When the 193Ir Mössbauer spectrum of Ba2IrAl2 (R-3m) is calculated with DFT (r2SCAN), the isomer shift at Ir nuclei with respect to a metallic Ir absorber is 0.69 mm/s.